| Compound | Space group | System | Functional | Remark | Result |
|---|---|---|---|---|---|
| orthorhombic intermetallic MgAl3 | #65 | Mg-site Zn (ZnMg), 1 in 8 | DFT (PBE) | doubtful | average DOS within approximately ±0.4 eV of the Fermi level 0.331 states/eV per atom |
| rock-salt zirconium(IV) carbide | - | neutral O interstitial (O_i), 32-atom cell | DFT (PBEsol) | - | largest atomic shift in the host crystal 0.144 Å |
| monoclinic ordered Sn0.5Ge0.5S(010) | #8 | 3.9 Å film | DFT (PBEsol) | - | γ_surf 0.2 J/m2 |
| orthorhombic nickel monosilicide(010) | #59 | 6.5 Å film | vdW-DF2 | - | average DOS within approximately ±0.2 eV of the Fermi level 0.379 states/eV per atom |
| hexagonal boron nitride | #187 | nanosheet, 1 layer | r²SCAN+rVV10 | - | valence band maximum below the vacuum level 6.0 eV |
| tetragonal intermetallic MnNiAgGa(110) | #99 | 6.1 Å film | DFT (PBE) | - | net magnetization 1.0 μB per atom |
| thortveitite-type magnesium diarsenate | #12 | As-site Si (SiAs), 1 in 6 | r²SCAN+D3(BJ) | doubtful: it includes the strain energy of another functional's geometry | ΔE_sub -2.8 eV |
| rhombohedral intermetallic NiCu2Al4 | #160 | neutral Ni antisite on the Al site (NiAl) (site 3 of 4), 28-atom cell, from the pure elements | MACE-MPA-0 (machine-learned potential) | - | energy of formation -0.7 eV |